When K4BaTa6Si4O26 [Amm2] is calculated with HSE06, the calculated fundamental gap including spin–orbit effects is 4.55 eV.
When Cs3Pd2Hg7 [I4/mmm] is calculated with r2SCAN+rVV10, for its lowest face, the surface energy is 0.19 J/m2 and the workfunction ϕ is 2.47 eV.